{"formula": "Ba2Sn3O8", "sg": "C2/m", "xc": "r2SCAN0", "calculated direct band gap [eV]": 5.63, "ρ [g/cm3]": 6.10, "energy relative to the most stable decomposition products [meV atom⁻¹]": 60}
{"formula": "spinel ZnGa2O4", "sg": "Fd-3m", "xc": "HSE", "calculated direct band gap [eV]": 4.56, "calculated energy gap including spin-orbit interaction [eV]": 4.36}
{"formula": "tetragonal ordered MgTe0.5Se0.5", "sg": "P-4m2", "xc": "HSE", "calculated direct band gap [eV]": 2.82}
{"formula": "hexagonal Mg3SiO5", "sg": "P6_3mc", "xc": "HSE", "calculated direct band gap [eV]": 3.58}
{"formula": "CoSO4", "sg": "Cmcm", "xc": "HSE", "calculated direct band gap [eV]": 4.85}
{"formula": "orthorhombic scandium sesquiselenide (Sc2Se3)", "sg": "Fddd", "xc": "HSE", "calculated direct band gap [eV]": 1.38, "experiment": "band gap = 2.13 eV"}
{"formula": "MgZrF6", "sg": "Fm-3m", "xc": "HSE", "calculated direct band gap [eV]": 9.14}
{"formula": "TlCuTiS3", "sg": "Cmcm", "xc": "HSE", "calculated direct band gap [eV]": 0.55}
{"formula": "Lu3Al5O12 garnet", "xc": "r2SCAN0", "calculated direct band gap [eV]": 7.77, "calculated energy gap including spin-orbit interaction [eV]": 7.73, "ρ [g/cm3]": 6.81, "energy relative to the most stable decomposition products [meV atom⁻¹]": -19, "experiment": "band gap = 7.0 eV (garnet), density = 6.73 g/cm³ (garnet, single crystal)"}
{"formula": "orthorhombic AlCdAgTe3", "sg": "C222_1", "xc": "HSE", "calculated direct band gap [eV]": 1.87, "calculated energy gap including spin-orbit interaction [eV]": 1.63}
{"formula": "trigonal zinc gallium sulfide (ZnGa2S4)", "sg": "P-3m1", "xc": "HSE06+D3", "calculated direct band gap [eV]": 1.64, "ρ [g/cm3]": 4.01, "energy relative to the most stable decomposition products [meV atom⁻¹]": 156, "experiment": "ZnGa2S4 (phase not stated): density = 3.8 g/cm³ (defect chalcopyrite structure uncertain)"}
{"formula": "rhombohedral CoMgF6", "sg": "R-3", "xc": "HSE", "calculated direct band gap [eV]": 3.10}
{"formula": "tetragonal CuYOSe", "sg": "P4/nmm", "xc": "r²SCAN", "calculated direct band gap [eV]": 1.77, "experiment": "optical gap = 2.58 eV (tetragonal, powder, direct, diffuse reflection)"}
{"formula": "NaInS2", "sg": "R-3m", "xc": "HSE", "calculated direct band gap [eV]": 3.02}
{"formula": "monoclinic BaMo2O12P2", "sg": "P2_1/c", "xc": "HSE", "calculated direct band gap [eV]": 4.55, "calculated energy gap including spin-orbit interaction [eV]": 4.48}
{"formula": "orthorhombic Mg2BaO3", "sg": "Immm", "xc": "HSE", "calculated direct band gap [eV]": 4.93, "ρ [g/cm3]": 4.92, "energy relative to the most stable decomposition products [meV atom⁻¹]": 47}
{"formula": "orthorhombic Al4Mg2Ge5O18", "sg": "Cccm", "xc": "HSE", "calculated direct band gap [eV]": 5.75}
{"formula": "orthorhombic GaMg2AsN4", "sg": "Pmn2_1", "xc": "HSE", "calculated direct band gap [eV]": 3.59, "calculated energy gap including spin-orbit interaction [eV]": 3.59, "ρ [g/cm3]": 4.41, "energy relative to the most stable decomposition products [meV atom⁻¹]": 12}
{"formula": "monoclinic Cd2Ba3P4", "sg": "C2/m", "xc": "HSE", "calculated direct band gap [eV]": 0.28}
{"formula": "half-Heusler SnPtZr", "xc": "HSE", "calculated direct band gap [eV]": 2.17, "calculated energy gap including spin-orbit interaction [eV]": 1.19}
{"formula": "monoclinic copper diphosphide (CuP2)", "sg": "P2_1/c", "xc": "r²SCAN", "calculated direct band gap [eV]": 1.02}
{"formula": "orthorhombic ordered Mg0.75Cd0.25S", "sg": "Pmn2_1", "xc": "HSE", "calculated direct band gap [eV]": 3.88, "calculated energy gap including spin-orbit interaction [eV]": 3.86}
{"formula": "tetragonal GaBe2CuTe4", "sg": "I-4", "xc": "HSE", "calculated direct band gap [eV]": 1.86}
{"formula": "monoclinic TiSi2O6", "sg": "C2/c", "xc": "HSE", "calculated direct band gap [eV]": 5.35, "ρ [g/cm3]": 3.17, "energy relative to the most stable decomposition products [meV atom⁻¹]": 39}
{"formula": "orthorhombic WLaBaNaO6", "sg": "Pnnn", "xc": "HSE", "calculated direct band gap [eV]": 4.13}
{"formula": "rhombohedral In2Mg3Se6", "sg": "R-3m", "xc": "HSE", "calculated direct band gap [eV]": 1.57}
{"formula": "orthorhombic ScYSrO4", "sg": "Pnma", "xc": "HSE", "calculated direct band gap [eV]": 5.16, "calculated energy gap including spin-orbit interaction [eV]": 5.15}
{"formula": "triclinic Y5Gd3O12", "sg": "P1", "xc": "HSE", "calculated direct band gap [eV]": 5.44, "calculated energy gap including spin-orbit interaction [eV]": 5.38}
{"formula": "monoclinic Ti6Sr2O11N2", "sg": "C2/m", "xc": "r2SCANh", "calculated direct band gap [eV]": 3.30, "calculated energy gap including spin-orbit interaction [eV]": 3.28, "ρ [g/cm3]": 4.28, "energy relative to the most stable decomposition products [meV atom⁻¹]": 36}
{"formula": "monoclinic OsSb4", "sg": "C2/m", "xc": "HSE", "calculated direct band gap [eV]": 0.65}
{"formula": "tetragonal ordered Mg0.5Cd0.5GeP2", "sg": "I-4", "xc": "HSE", "calculated direct band gap [eV]": 2.18}
{"formula": "langasite-type barium tantalum gallium silicate", "xc": "HSE", "calculated direct band gap [eV]": 5.74, "ρ [g/cm3]": 5.46, "energy relative to the most stable decomposition products [meV atom⁻¹]": -17}